Calculated properties

hematite (Fe2O3) | HSE06+D3 | formation energy: -1.77 eV per atom; vs measured: formation enthalpy -196.5 kcal/mol (hematite, 298 K)
monoclinic NbTeF2 in P21/m, No. 11 | r2SCAN+rVV10 | formation energy: -2.22 eV per atom
orthorhombic ZrGeTe3 in Fdd2, No. 43 | r2SCAN+rVV10 | formation energy: -0.60 eV per atom
trigonal lutetium silver antimonide LuAg3Sb2 in P-3m1, No. 164, non-spin-polarized | r2SCAN+rVV10 | formation energy: -0.31 eV per atom
tetragonal magnesium manganese vanadium oxide Mg11Mn7V6O24 in P-4m2, No. 115 | r2SCAN+U | formation energy: -2.48 eV per atom
orthorhombic lithium chromium vanadium selenide LiCrVSe4 in Imma, No. 74 | r2SCAN+rVV10 | formation energy: -0.94 eV per atom
half-Heusler BiPtLa | r2SCAN | formation energy: -1.17 eV per atom
orthorhombic magnesium niobium nitride MgNb2N4 in Ima2, No. 46 | r2SCAN+rVV10 | formation energy: -1.17 eV per atom
orthorhombic samarium europium nickel carbide Sm4EuNi3C in Pmmn, No. 59 | r2SCAN | formation energy: -0.26 eV per atom
tetragonal B2SeS2 in P-4m2, No. 115 | r2SCAN+rVV10 | formation energy: -0.16 eV per atom
tetragonal intermetallic PtGaAl in P4/nmm, No. 129 | r2SCAN | formation energy: -0.81 eV per atom
monoclinic barium yttrium magnesium carbide BaY2Mg2C3 in P21/m, No. 11 | r2SCAN | formation energy: -0.26 eV per atom
orthorhombic lanthanum rhodium oxide LaRhO3 in Pnma, No. 62 | r2SCAN+rVV10 | formation energy: -2.45 eV per atom
monoclinic gold aluminum phosphide Au6AlP3 in P21/c, No. 14 | r2SCAN+rVV10 | formation energy: -0.14 eV per atom
tetragonal barium gadolinium oxide BaGdO in I4/mmm, No. 139 | r2SCAN | formation energy: -2.00 eV per atom
hexagonal strontium oxide SrO in P63/mmc, No. 194, non-spin-polarized | r2SCAN | formation energy: -2.89 eV per atom; vs measured: SrO (Fm-3m): formation enthalpy -592.3 kJ/mol (298 K)
trigonal intermetallic Sr2Mg12Pb7 in P-3, No. 147 | r2SCAN | formation energy: -0.29 eV per atom
tetragonal copper iron oxide CuFeO2 in I41/amd, No. 141 | r2SCAN+U | formation energy: -1.11 eV per atom; vs measured: CuFeO2 (R-3m): formation enthalpy -127.3 kcal/mol (single crystal, 298 K)
orthorhombic niobium vanadium sulfide Nb2VS4 in Pmma, No. 51 | r2SCAN+rVV10 | formation energy: -1.28 eV per atom
triclinic IrAu3OF4 in P-1, No. 2 | r2SCAN | formation energy: -0.88 eV per atom
triclinic bismuth ruthenium tantalum oxide BiRuTaO7 in P1, No. 1, non-spin-polarized | r2SCAN+rVV10 | formation energy: -1.76 eV per atom
trigonal HgAs2O6 in P-31m, No. 162 | r2SCAN+rVV10 | formation energy: -1.21 eV per atom
trigonal intermetallic Sc2MgFeRh2 in P-3m1, No. 164 | r2SCAN | formation energy: -0.54 eV per atom
monoclinic rhenium nitride ReN2 in P21/c, No. 14 | r2SCAN | formation energy: 0.03 eV per atom